Calculated properties

V$_{10}$CuAg (C2/m)
functional: r2SCAN+SOC
density of states within about 0.4 eV of the Fermi energy: 1.038 states/eV per atom